Simulation summary

Within harmonic transition-state theory on rev-vdW-DF2, the reaction Ni(iPr-amd)2* → Ni(CH3CH(CH3)NC(CH2)NCH(CH3)CH3)(iPr-amd)* + H* on Ni/Si-terminated NiSi(111) precovered with 3.9 Cl per nm² (1.54 nm² cell, iPr-amd: N,N'-diisopropylacetamidinate) (remark: this method missed its lab check on clean surfaces' barriers; the surface itself rearranges; the layer rearranges into a higher form than its reference, and a lower one may exist; an adsorbed state may be short-lived; the saddle has no imaginary mode on a rigid slab; the search may have missed a lower arrangement of the layer; may be too fast, as any rise to the separated fragments isn't counted) is found to have a lg(k_fwd/s⁻¹) at 200 °C of -1.8, a lg(k_fwd/s⁻¹) at 300 °C of 0.6 and a lg(k_fwd/s⁻¹) at 400 °C of 2.4.
the elementary step cyclo[C(CH2CH3)CH(O)CHCHCH]* + O* -> cyclo[C(CHCH3)CH(O)CHCHCH]* + OH* on the Rh(100) surface was studied in harmonic transition-state theory on rev-vdW-DF2 (remark: this method missed its lab check on barriers), where its log10 k_fwd (s⁻¹ per site, unit coverages) at 200 °C equals 3.8, its log10 k_fwd (s⁻¹ per site, unit coverages) at 300 °C equals 5.3, its log10 k_fwd (s⁻¹ per site, unit coverages) at 400 °C equals 6.4 and its log10 of the reverse rate coefficient in s⁻¹ per surface site at 300 °C, for unit coverages of the reacting species equals 3.9.